DFT results

Crystal; Theory; Remark; Result
Ta16.8Ti13.7O69.5 glass; r2SCAN+rVV10; a learned potential made the glass; "gravimetric density 6.311 g cm⁻³; elastic modulus 101 GPa; average cation coordination number 5.69; average nearest-neighbor bond length 1.950 Å; formation energy -3.13 eV/atom"
Sn26Hf7.3O66.7 glass; r2SCAN+rVV10; a learned potential made the glass; "gravimetric density 7.187 g cm⁻³; elastic modulus 139 GPa; average cation coordination number 6.01; average nearest-neighbor bond length 2.081 Å; formation energy -2.17 eV/atom"
amorphous Ge49Sb19Te32; r2SCAN+rVV10; a learned potential made the glass; "gravimetric density 5.635 g cm⁻³; elastic modulus 38.5 GPa; mean coordination 3.23; average nearest-neighbor bond length 2.658 Å; formation energy 0.0957 eV/atom"
amorphous Zn47In22Ga16Sn15 oxide; r2SCAN+rVV10; a learned potential made the glass; "gravimetric density 6.037 g cm⁻³; elastic modulus 105 GPa; average cation coordination number 4.80; average nearest-neighbor bond length 2.028 Å; formation energy -1.73 eV/atom"
Si23.8Y15.2O42.1N18.9 glass; r2SCAN+rVV10; a learned potential made the glass; "gravimetric density 3.784 g cm⁻³; elastic modulus 114 GPa; average cation coordination number 4.91; average nearest-neighbor bond length 2.012 Å; formation energy -2.70 eV/atom"
amorphous As25Sb14Se61; r2SCAN+rVV10; a learned potential made the glass; "gravimetric density 4.666 g cm⁻³; elastic modulus 15.7 GPa; mean coordination 2.44; average nearest-neighbor bond length 2.499 Å; formation energy -0.0851 eV/atom"
germanium-selenium-sulfur glass (17 at.% Ge, 63 at.% Se and 20 at.% S); r2SCAN+rVV10; a learned potential made the glass; "gravimetric density 3.743 g cm⁻³; elastic modulus 11.7 GPa; mean coordination 2.34; average nearest-neighbor bond length 2.323 Å; formation energy -0.0700 eV/atom"
glassy Hf₀.₄₇La₀.₂₈Al₀.₂₅O₀.₉₆N₀.₅₁₇; r2SCAN+rVV10; a learned potential made the glass; "gravimetric density 7.325 g cm⁻³; elastic modulus 122 GPa; average cation coordination number 5.61; average nearest-neighbor bond length 2.203 Å; formation energy -2.87 eV/atom"
Si27Zn9.5O63.5 glass; r2SCAN+rVV10; a learned potential made the glass; "gravimetric density 2.785 g cm⁻³; elastic modulus 59.3 GPa; average cation coordination number 3.92; average nearest-neighbor bond length 1.707 Å; formation energy -2.67 eV/atom"
amorphous La44Zr35Al21 oxide; r2SCAN+rVV10; a learned potential made the glass; "gravimetric density 5.470 g cm⁻³; elastic modulus 107 GPa; average cation coordination number 6.19; average nearest-neighbor bond length 2.259 Å; formation energy -3.64 eV/atom"
germanium-arsenic-tellurium glass (27 at.% Ge, 20 at.% As and 53 at.% Te); r2SCAN+rVV10; a learned potential made the glass; "gravimetric density 5.285 g cm⁻³; elastic modulus 22.1 GPa; mean coordination 2.76; average nearest-neighbor bond length 2.620 Å; formation energy 0.0699 eV/atom"
gallium-germanium-arsenic-sulfur glass (6 at.% Ga, 37 at.% Ge, 26 at.% As and 31 at.% S); r2SCAN+rVV10; a learned potential made the glass; "gravimetric density 4.208 g cm⁻³; elastic modulus 44.6 GPa; mean coordination 3.19; average nearest-neighbor bond length 2.403 Å; formation energy -0.121 eV/atom"